DFT results

With r2SCAN+rVV10, we obtain for Fm-3m ThN(100) on Fm-3m PbS(100) (remark: this method failed a lab check: work of separation) a work of separation of 1.42 J/m². With r2SCAN+rVV10, we obtain for BeO(112̄0) on WC(101̄0) (remark: this method missed its lab check) a static permittivity of the film's bulk crystal along the normal of 6.71 and an electronic permittivity of the film's bulk crystal along the normal of 2.95. With r2SCAN+rVV10, we obtain for PtAl(110) on CuAu₃(110) a work of separation of 3.17 J/m², a shortest distance across of 2.48 Å and a contact potential of 0.03 eV. Calculations on Im-3m Ta(100) on Cmce Ba5Sb4(100) with r2SCAN+rVV10 yield a shortest distance across of 3.01 Å and an interface dipole of 0.23 eV. Calculations on WNi4 on GaAs(110) with r²SCAN yield an interface energy of 0.93 J/m². Calculations on LaOCl(001) (matlockite structure) covered by Pb(001) with r2SCAN+rVV10 with HSE06 band edges yield an electron barrier of 1.48 eV. With r2SCAN+rVV10 with HSE06 band edges, we obtain for Cu₂CdSiTe₄(001)/AgLaOS(001) a valence offset (film less substrate) of 0.24 eV and a conduction offset (film less substrate) of -1.01 eV. With r²SCAN, we obtain for Pb solute in Ti a slope of the stacking-fault energy of -32.586 mJ/m² per at.%, a stacking-fault energy of the pure metal of 349.498 mJ/m² and a volume added per dissolved atom of 6.013 Å³. Calculations on TaO₂(100) on hexagonal Si₃N₄(101̄0) with r2SCAN+rVV10 yield a shortest distance across of 1.63 Å and an interface dipole of -1.46 eV. With r²SCAN, we obtain for B substituting for Si at the type-B NiSi₂(111)/Si(111) interface (1.95×10¹⁴ cm⁻²) (remark: the Fermi level reaches a band edge; a lone dopant may differ; an idealized interface; this method failed its lab check) an electron barrier of 0.78 eV and a hole barrier of 0.00 eV. With HSE06, we obtain for Zr-for-Ni substitution at the NiGe/Ge interface, NiGe(010) ∥ Ge(001) (1.55×10¹⁴ cm⁻²) (remark: another sort of site lies lower; a coarse k-mesh; a lone dopant may differ; an idealized interface; the same calculation in r2SCAN failed its lab check) a shift of the electron barrier (doped less clean) of 0.03 eV. Calculations on the a-Zr₀.₇Y₀.₃O₁.₈₅/GaN interface with r2SCAN with hybrid band edges (remark: a learned potential made the glass; this method failed a lab check: barrier for electrons) yield an electron barrier of 1.573 eV. With HSE06+SOC, we obtain for the GaAs–Hg₀.₂₅Zn₀.₀₆₂₅Mg₀.₆₈₇₅S heterointerface (substrate: GaAs(110)) (remark: this method failed a lab check: barrier for electrons) an electron barrier from the first layer into the second of -0.180 eV. Calculations on the ScCo/c-BN(001) interface with r2SCAN with HSE06 band edges (remark: this method failed its lab check) yield an electron barrier of 3.18 eV and a hole barrier of 2.61 eV. Calculations on Nb₂Se₃(101̄) on As₂O₅(101) with r2SCAN+rVV10 (remark: this method failed a lab check: work of separation) yield a work of separation of 0.81 J/m². With r2SCAN+rVV10, we obtain for TiAl₃(112) on RhF₃(011̄2) (remark: this method failed a lab check: work of separation) a work of separation of 2.39 J/m². Calculations on the 2D heterostructure MoSTe/MoTeSe with r2SCAN+rVV10 with HSE06 band edges (remark: this method failed a lab check: barrier for holes) yield a hole barrier from the lower sheet into the upper of -0.929 eV. Calculations on the NiGa/Si(001) interface with r2SCAN with HSE06 band edges (remark: this method failed its lab check) yield an electron barrier of 0.49 eV and a hole barrier of 0.63 eV. Calculations on the Hf₂Pd/N-terminated diamond(110) interface with r2SCAN with HSE06 band edges (remark: this method failed its lab check) yield an electron barrier of 2.66 eV and a hole barrier of 2.63 eV. With r2SCAN+rVV10, we obtain for SnO₂(101) on Ba₃W₂O₉(112̄0) a work of separation of 0.94 J/m², a shortest distance across of 2.19 Å and an interface dipole of 2.91 eV. Calculations on La₂SiO₅(101̄) covered by TiSi(110) with r2SCAN+rVV10 with HSE06 band edges (remark: this method failed a lab check: a barrier's change between two metals on one substrate) yield an electron barrier of 2.21 eV and a hole barrier of 4.03 eV. Calculations on CaZn₂P₂(0001) on MgO(100) with r2SCAN+rVV10 yield a work of separation of 0.58 J/m², a shortest distance across of 2.13 Å and an interface dipole of 1.12 eV. Calculations on a crystalline Nb₃HfC₄ gate on a-HfO₂, interfacial oxygen 4.5 nm⁻² with r2SCAN with HSE06 band edges (remark: a learned potential made the glass; doubtful) yield a hole barrier of 3.991 eV. With r2SCAN+rVV10, we obtain for Pm-3n W(110) on F-43m ZnTe(110) (remark: this method failed a lab check: work of separation) a work of separation of 2.06 J/m².